Within HSE06 on r2SCAN+rVV10 geometries, a free-standing (101) film of 8 cation layers cut from polar orthorhombic (Pca21) HfO2 (polar axis c, with 1 HF taken up on each face per 36 Å² cell) (remark: not checked against measurements; includes the effect of the field from its faces' net charge; the bare film is only metastable; it may have no barrier to the lower form; only metastable) is found to have a [E(slab + n HF) − E(bare slab) − n E(HF)]/n of -2.901 eV.
A Pb-on-Zn substitution (PbZn) in ZnInGaO4 [R3m, #160] (ordered approximant, 1e20 defects/cc, each with charge +2, excl. free-carrier scattering, directional avg.) was studied in PBEsol (partly with r2SCAN force constants) + T-matrix and Boltzmann transport (remark: the same calculation in r2SCAN missed its lab check on dopants that give free carriers; the defect's scattering is probably a little low; the real, disordered material conducts heat much less well), where its κ_L (300 K, defect IFC perturbation only) equals 20.0 W/m-K.
the gas-phase protolysis HfCl4 + (CH3)2NNH2 → Hf(CH3N(CH3)NH)Cl3 + HCl was studied in transition-state theory with Eckart tunneling on ωB97M-V//ωB97X-D3(BJ) (remark: this method missed its lab check on rates), where its log10 k at 100 °C (high-pressure limit, k in cm³ molecule⁻¹ s⁻¹) equals -16.5, its log10 k at 200 °C (high-pressure limit, k in cm³ molecule⁻¹ s⁻¹) equals -16.1, its log10 k at 300 °C (high-pressure limit, k in cm³ molecule⁻¹ s⁻¹) equals -15.9 and its log10 k at 400 °C (high-pressure limit, k in cm³ molecule⁻¹ s⁻¹) equals -15.6.
Within r2SCAN meta-GGA, a defect pair of a Be-on-Ga substitution and a Mn-on-Ga substitution (BeGa–MnGa) in GaN (lowest-energy configuration for each charge state) (remark: not checked against measurements) is found to have a V_rel (q = 0) of -7.6 Å³, a strain derivative of the formation energy in charge state 0 under tensile biaxial strain in the (001) plane of 127 meV/%, a lowest slope of formation energy vs. tensile strain among defect orientations, uniaxial stress along [100], charge 0 of 0 meV/% and a dE_f/dε for uniaxial stress ∥ [100] (ε > 0 in tension, q = 0, max. over orientations) of 64 meV/%.
The recoil ejection of H from the surface of clean Mo(110) surface after addition of 28.6 H/nm² (PKA: outermost H with 1 H–Mo bond to the surface, direction: outward normal, cell: 0.84 nm², temperature: 0 K) was studied in r2SCAN molecular dynamics (remark: this method missed its lab check on differences between elements' cohesive energies; from the kinematics of one elastic head-on hit from behind, so not a sputtering threshold), where its incident He ion energy E_i at which T_max reaches the recoil threshold equals 4.30 eV, its incident Ne ion energy E_i at which T_max reaches the recoil threshold equals 15.3 eV, its incident Ar ion energy E_i at which T_max reaches the recoil threshold equals 28.8 eV, its incident Kr ion energy E_i at which T_max reaches the recoil threshold equals 58.8 eV, its incident Xe ion energy E_i at which T_max reaches the recoil threshold equals 91.4 eV and its electron energy E_e required to produce the threshold recoil in a head-on elastic collision equals 1.27 keV.
polar o-Hf0.5Zr0.5O2 with 12.5% of the cations replaced by Y and 3.12% of the O sites left vacant as compensation ((001)-oriented film at 0% biaxial strain, single Hf14Zr14Y4O62 special quasirandom structure) was studied in r2SCAN+rVV10, where its Q_Bader(O), mean equals -1.36 e.
An O atom (bonded to 3 In and 1 Zn; 3.03 Å from the defect) at an O vacancy holding two H (charge 0; as two H on metals; the missing O was bonded to 3 In and 1 Zn; nearest metals In at 2.1 Å, In at 2.1 Å, Zn at 2.3 Å, In at 2.5 Å and Zn at 2.9 Å) in amorphous In-Ga-Zn oxide (In:Ga:Zn = 3:1:1) was studied in LAK on r2SCAN geometries (remark: such values missed their lab check; a learned potential made the glass), where its ¹⁷O quadrupole coupling C_Q (eQV_zz/h) equals 2.57 MHz.
Within ωB97M-V/SMD//B3LYP-D4, rupture of the Si–O linkage of Si(OSiH3)3-OSiH3 (a molecular model of SiO2) on attack by HF together with H3PO4 in water (3 extra explicit H2O, [preassociated etchant] = 1 M, associative mechanism) (remark: this method missed its lab check) is found to have a G_rel of the product complex (25 °C, reference: infinitely separated reactants) of 25.0 kJ mol⁻¹.
Within LAK on r2SCAN geometries, an O atom (bonded to 2 Ga and 1 Zn; 2.83 Å from the defect) at interstitial H (charge -1; as H on metal; nearest metals Ga at 1.7 Å, Ga at 1.8 Å, Zn at 2.7 Å, Zn at 3.0 Å and Ga at 3.1 Å) in amorphous Ga-Zn mixed oxide with a molar Ga-to-Zn ratio of 2:1 (remark: such values missed their lab check; a learned potential made the glass; usually not the lowest form at this charge) is found to have a ¹⁷O quadrupole coupling C_Q (eQV_zz/h) of 5.04 MHz.
Within r2SCAN ΔSCF on r2SCAN+rVV10 geometries, a surface Pt atom (bonded to H and 9 Pt, and to C of the adsorbate; 0.2 Å above the adsorbate-free surface's top heavy atom) beside reacted dicobalt hexacarbonyl tert-butylacetylene (split into C12H9Co2O6 (on Pt) and H (on Pt)) on Pt(111) (clean surface) (adsorbed at a surface density of 0.94 × 10¹⁴ per cm²) (remark: its lab check passed, but had no case like this; other products may be lower) is found to have a BE(Pt 4f7/2) relative to the Fermi edge with single-line experimental calibration of 71.35 eV, a binding energy offset of the platinum 4f7/2 photoemission peak from the substrate's own peak of 0.29 eV, an initial-state contribution to the Pt 4f7/2 core-level shift relative to the substrate peak of -0.07 eV and a core-hole screening contribution to the Pt 4f7/2 BE shift relative to the substrate signal of 0.36 eV.
Within ωB97M-V//ωB97X-D3(BJ), gaseous AlMe2(hmds) (name: (bis(trimethylsilyl)amido)dimethylaluminium) is found to have a N 2p contribution to the orbital from which the electron is removed in vertical ionisation of 59 %, a C 2p contribution to the orbital from which the electron is removed in vertical ionisation of 30 %, a C 2s contribution to the orbital from which the electron is removed in vertical ionisation of 5 % and an RMS radius of the vertically ionized orbital of 2.1 Å.
Pt on Mg's site in Mg3CdTe4 [P-43m] (an ordered alloy) was studied in DD-RSH-CAM, where its zero-phonon line (ZPL) for hole capture at q = -1 equals 1.80 eV, its Franck–Condon relaxation energy on hole trapping by the -1 charge state equals 0.31 eV, its mean phonon energy ħω for hole capture at q = -1 equals 19 meV, its Huang–Rhys factor (lower bound) for hole capture in the -1 charge state equals 16.9, its ΔE_b (classical, nonradiative hole capture, q = -1) equals 1.77 eV and its emission peak energy for radiative hole capture in charge state -1 equals 1.49 eV.
A defect pair of a Ca-on-Al substitution and a Li-on-Al substitution (CaAl–LiAl) in AlN (charge -2, spin 1/2, about Cs symmetry, nucleus: Al with 4 N at 1.88 to 1.91 Å, 3.21 Å from the atom with the most spin) was studied in HSE06 hybrid DFT (remark: the isotropic part lacks core polarization), where its ²⁷Al Fermi contact coupling A_iso equals 1.02 MHz and its ²⁷Al dipolar hyperfine coupling b (A_∥ = a_iso + 2b) equals 0.63 MHz.
Within rev-vdW-DF2, the band of the O-H stretch of OH bonded to Si (one mode per cell) at the reacting site before the step O-SiMe3* + ZnEt2 → O-ZnEt* + SiMe3Et (earlier: SiMe3(NMe2) binds at O-H and loses NMe2 as HNMe2) on α-cristobalite SiO2(101) surface with 4.9 single silanol groups per nm² (in-plane cell area of 1.6 nm²) (remark: not checked against measurements) is found to have an IR intensity per cell with the field normal to the surface of 29 km/mol.
Within r2SCAN+rVV10, the band of the rock of CH3 bonded to Si (mixed with the antisymmetric Si-C stretch of CH3 bonded to Si; the 2nd highest in wavenumber of 3 such; 2 modes per cell) at the reacting site after the step S-H* + SiMe3(NMe2) → S-SiMe3* + HNMe2 on zinc-blende ZnS(110) with 1 ML of H2S (one per surface Zn), one-third dissociated into SH and H (in-plane cell area of 1.2 nm²) (remark: the product may have lower forms) is found to have a harmonic wave number of the lowest-energy mode in the band of 760 cm^-1, a highest harmonic normal-mode frequency within the band of 786 cm^-1, a harmonic infrared absorption frequency for surface-normal polarisation of 764 cm^-1 and a harmonic wavenumber ν̃ probed by an in-plane electric field of 776 cm^-1.
Within r2SCAN molecular dynamics, one impact of a neutral 25 eV Xe atom on Br-passivated 2×1 Si(100) surface with each dimer atom capped by a single Br (θ_i = 0°, b = 0.93 Å from Br at +2.1 Å and 0.70 Å from Si at 0 Å relative to the top, T_slab = 0 K, depth positive below the host's top atom and negative above) (remark: one trajectory, not a mean) is found to have a potential energy change at 1.3 fs of -0.02 eV, a potential energy change at 11.6 fs of 0.01 eV, a potential energy change at 22.3 fs of 0.43 eV, a potential energy change at 33.3 fs of 2.94 eV, a potential energy change at 45.7 fs of 8.94 eV and a potential energy change at 48.7 fs of 9.26 eV.